Compound; Space group; Method; Remark; Energy of mixing from Ti2ZnSi and Ta2ZnSi in the Pmmm structure [meV/atom]
Ta3TiZn2Si2; #42; MACE-MPA-0 (machine-learned potential); doubtful: the cell and its end members may not have kept one structure; -11.12